Calculated properties

amorphous Ga-Zn oxide (Ga:Zn = 1:2), Zn atom (bonded to 4 O; 1.77 Å from the defect) at an O vacancy (charge +2; the missing O was bonded to 3 Zn; nearest metals Zn at 1.8 Å, Zn at 1.9 Å, Ga at 3.0 Å, Ga at 3.1 Å and Ga at 3.2 Å) | HSE06 on r²SCAN geometries (remark: such values missed their lab check; a learned potential made the glass; includes a lasting rearrangement of the glass) | ⁶⁷Zn NQCC (C_Q) 27.6 MHz
a-InGaZnO (In:Ga:Zn = 5:1:3), Zn atom (bonded to 4 O; 2.99 Å from the defect) at an O vacancy holding two H (charge 0; as two H on metals; the missing O was bonded to 2 In and 2 Zn; nearest metals In at 2.1 Å, Zn at 2.3 Å, In at 2.4 Å, Zn at 2.6 Å and Zn at 3.7 Å) | HSE06 on r²SCAN geometries (remark: such values missed their lab check; a learned potential made the glass) | ⁶⁷Zn NQCC (C_Q) -24.6 MHz
a-InZnO (In:Zn = 1:3), Zn atom (bonded to 5 O; 3.75 Å from the defect) at an O vacancy with one H 4.1 Å away (charge -1; as H on metal; the missing O was bonded to 1 In and 3 Zn; the metals nearest to the vacant site are In at 1.4 Å, Zn at 1.8 Å, Zn at 2.1 Å, Zn at 2.7 Å and Zn at 3.3 Å) | HSE06 on r²SCAN geometries (remark: such values missed their lab check; a learned potential made the glass; it may ionize in a larger cell; metals trap two of the electrons, and in HSE06 such forms are almost never as stable as charge +1) | ⁶⁷Zn NQCC (C_Q) -12.9 MHz
a-InGaZnO (In:Ga:Zn = 2:1:3), Zn atom (bonded to 4 O; 2.85 Å from the defect) at an O vacancy holding two H (charge 0; as two H on metals; the missing O was bonded to 4 In; nearest metals In at 2.2 Å, In at 2.3 Å, In at 2.4 Å, In at 2.8 Å and Zn at 3.0 Å) | LAK on r²SCAN geometries (remark: such values missed their lab check; a learned potential made the glass) | ⁶⁷Zn NQCC (C_Q) 13.1 MHz